Task: estimate the transition-state theory on r2SCAN+rVV10 result for one Ar atom in LaAlO3 glass (at one cell's bottleneck, in a ring of 5 Al and 5 O atoms, centred 1.63 Å from the nearest atom of the undisturbed glass, closest contact Ar to O 2.51 Å) (remark: not checked against measurements; a learned potential made the glass; bonds of the glass change; one of the path's saddles is unconfirmed, so the barrier may be too low; uncertain by an order of magnitude or more; a real film may be far more permeable).
Answer: log10 of that cell's dilute-gas permeability in mol/(m s Pa) at 25 °C -70.4, log10 of that cell's dilute-gas permeability in mol/(m s Pa) at 200 °C -49.7 and log10 of that cell's dilute-gas permeability in mol/(m s Pa) at 400 °C -39.2

Task: estimate the transition-state theory on r2SCAN+rVV10 result for one H2 molecule in amorphous SnO2 (at one cell's bottleneck, in a ring of 5 Sn and 5 O atoms, centred 1.66 Å from the nearest atom of the undisturbed glass, closest contact H to O 1.70 Å) (remark: not checked against measurements; a learned potential made the glass; for the intact gas, which may also react with the glass; uncertain by an order of magnitude or more; a real film may be far more permeable).
Answer: log10 of that cell's dilute-gas permeability in mol/(m s Pa) at 25 °C -38.8, log10 of that cell's dilute-gas permeability in mol/(m s Pa) at 200 °C -29.5 and log10 of that cell's dilute-gas permeability in mol/(m s Pa) at 400 °C -24.8

Task: estimate the transition-state theory on r2SCAN+rVV10 result for one HF molecule in GeSe2 glass (remark: not checked against measurements; a learned potential made the glass; may hold only below about 10^4 Pa; uncertain by an order of magnitude or more; a real film may be far more permeable; in some cells a lower path may be missing, or what the saddle joins is unconfirmed, or the top is approximate, as no saddle converged).
Answer: log₁₀[P/(mol m⁻¹ s⁻¹ Pa⁻¹)] for the dilute gas at 25 °C, 5-cell median -15.0

Task: estimate the transition-state theory on r2SCAN+rVV10 result for one He atom in amorphous SiOₓ with x = 1.5 (modelled as Si44O66) (at one cell's bottleneck, in a ring of 7 Si and 5 O atoms, centred 2.28 Å from the nearest atom of the undisturbed glass, closest contact He to O 2.38 Å) (remark: not checked against measurements; the glass is a bond-switching model; uncertain by an order of magnitude or more; a real film may be far more permeable).
Answer: log10 of that cell's dilute-gas permeability in mol/(m s Pa) at 25 °C -16.4, log10 of that cell's dilute-gas permeability in mol/(m s Pa) at 200 °C -15.2, log10 of that cell's dilute-gas permeability in mol/(m s Pa) at 400 °C -14.5 and log10 of that cell's dilute-gas permeability in mol/(m s Pa) at 900 °C -13.9

Task: estimate the transition-state theory on PBE0-D3(BJ) on r2SCAN+rVV10 geometries result for one NO molecule in amorphous SiBCN containing 8 atomic percent hydrogen (modeled as Si28B24N54C8H10) (remark: not checked against measurements; the glass is a bond-switching model; the search can miss sites where the gas takes an electron or reacts; may hold only below about 10^4 Pa; for the intact gas, which may also react with the glass; may be too low, as a cell with no path isn't counted; uncertain by an order of magnitude or more; a real film may be far more permeable; in some cells what the saddle joins is unconfirmed, or the barrier is only a lower bound for its path, or the top is approximate, as no saddle converged).
Answer: log₁₀[P/(mol m⁻¹ s⁻¹ Pa⁻¹)] for the dilute gas at 25 °C, 4-cell median -31.0

Task: estimate the transition-state theory on r2SCAN+rVV10 result for one HF molecule in GeS2 glass (at one cell's bottleneck, in a ring of 8 Ge and 8 S atoms, centred 2.41 Å from the nearest atom of the undisturbed glass, closest contact H to S 1.97 Å) (remark: not checked against measurements; a learned potential made the glass; may hold only below about 10^4 Pa; uncertain by an order of magnitude or more; a real film may be far more permeable).
Answer: log10 of that cell's dilute-gas permeability in mol/(m s Pa) at 25 °C -14.9

Q: What does transition-state theory on r2SCAN+rVV10 give for one H2 molecule in ZrSiO4 glass (remark: not checked against measurements; a learned potential made the glass; uncertain by an order of magnitude or more; a real film may be far more permeable)?
A: The log₁₀[P/(mol m⁻¹ s⁻¹ Pa⁻¹)] for the dilute gas at 25 °C, 5-cell median is -30.9, the log₁₀[P/(mol m⁻¹ s⁻¹ Pa⁻¹)] for the dilute gas at 200 °C, 5-cell median is -24.3, the log₁₀[P/(mol m⁻¹ s⁻¹ Pa⁻¹)] for the dilute gas at 400 °C, 5-cell median is -20.9 and the log₁₀[P/(mol m⁻¹ s⁻¹ Pa⁻¹)] for the dilute gas at 900 °C, 5-cell median is -17.7.

Q: What does transition-state theory on r2SCAN+rVV10 give for one NO molecule in TiSi2O6 glass (remark: not checked against measurements; a learned potential made the glass; the search can miss sites where the gas takes an electron or reacts; uncertain by an order of magnitude or more; a real film may be far more permeable; in some cells the top is approximate, as no saddle converged)?
A: The log₁₀[P/(mol m⁻¹ s⁻¹ Pa⁻¹)] for the dilute gas at 200 °C, 5-cell median is -23.5, the log₁₀[P/(mol m⁻¹ s⁻¹ Pa⁻¹)] for the dilute gas at 400 °C, 5-cell median is -21.2 and the log₁₀[P/(mol m⁻¹ s⁻¹ Pa⁻¹)] for the dilute gas at 900 °C, 5-cell median is -18.5.

Task: estimate the transition-state theory on PBE0-D3(BJ) on r2SCAN+rVV10 geometries result for one HF molecule in borosilicate glass with an atomic ratio B:Si = 4:15 (modeled as Si30B8O72) (remark: not checked against measurements; the glass is a bond-switching model; uncertain by an order of magnitude or more; a real film may be far more permeable; in some cells one of the path's saddles is unconfirmed, so the barrier may be too low).
Answer: log₁₀[P/(mol m⁻¹ s⁻¹ Pa⁻¹)] for the dilute gas at 200 °C, 5-cell median -17.0, log₁₀[P/(mol m⁻¹ s⁻¹ Pa⁻¹)] for the dilute gas at 400 °C, 5-cell median -16.4 and log₁₀[P/(mol m⁻¹ s⁻¹ Pa⁻¹)] for the dilute gas at 900 °C, 5-cell median -15.7

Task: estimate the transition-state theory on r2SCAN on r2SCAN+rVV10 geometries result for one Kr atom in OSG (SiCOH) with one methyl group per Si atom (modeled as Si22C22O33H66) (remark: not checked against measurements; the glass is a bond-switching model; uncertain by an order of magnitude or more; a real film may be far more permeable; in some cells the gas only turns or shifts at the saddle, or the top is approximate, as no saddle converged, or what the saddle joins is unconfirmed, or the barrier is only a lower bound for its path, or one of the path's saddles is unconfirmed, so the barrier may be too low).
Answer: log₁₀[P/(mol m⁻¹ s⁻¹ Pa⁻¹)] for the dilute gas at 25 °C, 5-cell median -24.0, log₁₀[P/(mol m⁻¹ s⁻¹ Pa⁻¹)] for the dilute gas at 200 °C, 5-cell median -20.3 and log₁₀[P/(mol m⁻¹ s⁻¹ Pa⁻¹)] for the dilute gas at 400 °C, 5-cell median -18.4

Task: estimate the transition-state theory on r2SCAN+rVV10 result for one triplet O2 molecule in GeO2 glass (at one cell's bottleneck, in a ring of 7 Ge and 7 O atoms, centred 2.33 Å from the nearest atom of the undisturbed glass, closest contact O to O 2.65 Å) (remark: not checked against measurements; a learned potential made the glass; the search can miss sites where the gas takes an electron or reacts; uncertain by an order of magnitude or more; a real film may be far more permeable).
Answer: log10 of that cell's dilute-gas permeability in mol/(m s Pa) at 25 °C -19.4, log10 of that cell's dilute-gas permeability in mol/(m s Pa) at 200 °C -17.8 and log10 of that cell's dilute-gas permeability in mol/(m s Pa) at 400 °C -16.9

Task: estimate the transition-state theory on r2SCAN+rVV10 result for one triplet O2 molecule in Al3O3N glass (at the migration bottleneck of one glass model, centred 1.4 Å from the nearest atom before gas insertion, tightest contact 1.93 Å from guest O to host Al) (remark: not checked against measurements; a learned potential made the glass; bonds of the glass change; the search can miss sites where the gas takes an electron or reacts; for the intact gas, which may also react with the glass; the gas reacts beyond the saddle; the gas is partly an ion, which semilocal DFT favours; some of the gas's spin passes to the glass; a lower path may be missing; uncertain by an order of magnitude or more; a real film may be far more permeable).
Answer: log10 of that cell's dilute-gas permeability in mol/(m s Pa) at 25 °C -98.1, log10 of that cell's dilute-gas permeability in mol/(m s Pa) at 200 °C -67.8 and log10 of that cell's dilute-gas permeability in mol/(m s Pa) at 400 °C -52.4

Q: What does transition-state theory on r2SCAN+rVV10 give for one H2O molecule in MgSiO3 glass (at the migration bottleneck of one glass model, centred 1.51 Å from the nearest atom before gas insertion, tightest contact 1.69 Å from guest H to host O) (remark: not checked against measurements; a learned potential made the glass; may hold only below about 10^-10 Pa; for the intact gas, which may also react with the glass; the gas reacts beyond the saddle; one of the path's saddles is unconfirmed, so the barrier may be too low; a lower path may be missing; the top is approximate, as no saddle converged; uncertain by an order of magnitude or more; a real film may be far more permeable)?
A: The log10 of that cell's dilute-gas permeability in mol/(m s Pa) at 25 °C is -43.3.

Task: estimate the transition-state theory on r2SCAN+rVV10 result for one N2 molecule in HfAl2O5 glass (at one cell's bottleneck, in a ring of 3 Al, 2 Hf and 5 O atoms, centred 1.62 Å from the nearest atom of the undisturbed glass, closest contact N to O 2.20 Å) (remark: not checked against measurements; a learned potential made the glass; bonds of the glass change; for the intact gas, which may also react with the glass; uncertain by an order of magnitude or more; a real film may be far more permeable).
Answer: log10 of that cell's dilute-gas permeability in mol/(m s Pa) at 25 °C -91.6, log10 of that cell's dilute-gas permeability in mol/(m s Pa) at 200 °C -63.5 and log10 of that cell's dilute-gas permeability in mol/(m s Pa) at 400 °C -49.3

Task: estimate the transition-state theory on r2SCAN+rVV10 result for one Ar atom in amorphous CaMgSi2O6 (at one cell's bottleneck, in a ring of 1 Ca, 2 Mg, 3 Si and 6 O atoms, centred 1.53 Å from the nearest atom of the undisturbed glass, closest contact Ar to O 2.50 Å) (remark: not checked against measurements; a learned potential made the glass; bonds of the glass change; uncertain by an order of magnitude or more; a real film may be far more permeable).
Answer: log10 of that cell's dilute-gas permeability in mol/(m s Pa) at 25 °C -71.9, log10 of that cell's dilute-gas permeability in mol/(m s Pa) at 200 °C -50.6, log10 of that cell's dilute-gas permeability in mol/(m s Pa) at 400 °C -39.8 and log10 of that cell's dilute-gas permeability in mol/(m s Pa) at 900 °C -28.9

Task: estimate the transition-state theory on r2SCAN on r2SCAN+rVV10 geometries result for one He atom in silicon-rich a-SiN:H ([H] = 13 at.%, cell composition Si52N56H16) (remark: not checked against measurements; the glass is a bond-switching model; uncertain by an order of magnitude or more; a real film may be far more permeable).
Answer: log₁₀[P/(mol m⁻¹ s⁻¹ Pa⁻¹)] for the dilute gas at 25 °C, 5-cell median -36.8, log₁₀[P/(mol m⁻¹ s⁻¹ Pa⁻¹)] for the dilute gas at 200 °C, 5-cell median -28.2 and log₁₀[P/(mol m⁻¹ s⁻¹ Pa⁻¹)] for the dilute gas at 400 °C, 5-cell median -23.8

Task: estimate the transition-state theory on r2SCAN+rVV10 result for one H2 molecule in amorphous Y2O3 (at one cell's bottleneck, in a ring of 4 Y and 4 O atoms, centred 1 Å from the nearest atom of the undisturbed glass, closest contact H to O 1.61 Å) (remark: not checked against measurements; a learned potential made the glass; bonds of the glass change; for the intact gas, which may also react with the glass; uncertain by an order of magnitude or more; a real film may be far more permeable).
Answer: log10 of that cell's dilute-gas permeability in mol/(m s Pa) at 25 °C -41.3, log10 of that cell's dilute-gas permeability in mol/(m s Pa) at 200 °C -31.0 and log10 of that cell's dilute-gas permeability in mol/(m s Pa) at 400 °C -25.8

Q: What does transition-state theory on r2SCAN+rVV10 give for one Cl2 molecule in SiO2 glass with six Si atoms per OH group (represented by Si36O75H6) (at one cell's bottleneck, in a ring of 10 Si and 10 O atoms, centred 1.65 Å from the nearest atom of the undisturbed glass, closest contact Cl to H 2.58 Å) (remark: not checked against measurements; the glass is a bond-switching model; uncertain by an order of magnitude or more; a real film may be far more permeable)?
A: The log10 of that cell's dilute-gas permeability in mol/(m s Pa) at 200 °C is -28.7 and the log10 of that cell's dilute-gas permeability in mol/(m s Pa) at 400 °C is -24.7.

Q: What does transition-state theory on r2SCAN+rVV10 give for one NH3 molecule in As2Se3 glass (at the migration bottleneck of one glass model, centred 1.48 Å from the nearest atom before gas insertion, tightest contact 2.31 Å from guest H to host Se) (remark: not checked against measurements; a learned potential made the glass; may hold only below about 10^4 Pa; one of the path's saddles is unconfirmed, so the barrier may be too low; a lower path may be missing; uncertain by an order of magnitude or more; a real film may be far more permeable)?
A: The log10 of that cell's dilute-gas permeability in mol/(m s Pa) at 25 °C is -25.7.

Q: What does transition-state theory on r2SCAN+rVV10 give for one HF molecule in normal-density amorphous SiO2 generated by bond switching (at one cell's bottleneck, in a ring of 7 Si and 7 O atoms, centred 2.45 Å from the nearest atom of the undisturbed glass, closest contact H to O 1.62 Å) (remark: not checked against measurements; the glass is a bond-switching model; uncertain by an order of magnitude or more; a real film may be far more permeable)?
A: The log10 of that cell's dilute-gas permeability in mol/(m s Pa) at 200 °C is -14.7, the log10 of that cell's dilute-gas permeability in mol/(m s Pa) at 400 °C is -14.7 and the log10 of that cell's dilute-gas permeability in mol/(m s Pa) at 900 °C is -14.7.

Q: What does transition-state theory on r2SCAN+rVV10 give for one H2 molecule in Sc2O3 glass (at one cell's bottleneck, in a ring of 4 Sc and 4 O atoms, centred 1.4 Å from the nearest atom of the undisturbed glass, closest contact H to O 1.59 Å) (remark: not checked against measurements; a learned potential made the glass; bonds of the glass change; for the intact gas, which may also react with the glass; a lower path may be missing; uncertain by an order of magnitude or more; a real film may be far more permeable)?
A: The log10 of that cell's dilute-gas permeability in mol/(m s Pa) at 25 °C is -50.4, the log10 of that cell's dilute-gas permeability in mol/(m s Pa) at 200 °C is -36.9 and the log10 of that cell's dilute-gas permeability in mol/(m s Pa) at 400 °C is -30.1.